Computed values

Ni₂ScSbO₆ (R3, #146), double counting: following, bands: r2scan, kelvin: 600 by r²SCAN+DMFT at 600 K with no U on the anions => magnetic-ion character at the poorer band edge in DMFT, set to 0 if gapless or if a wide band determines the gap 0.00 %
phi-Mn₃Al₁₀ by r2SCAN meta-GGA => ΔEf -0.2 eV per atom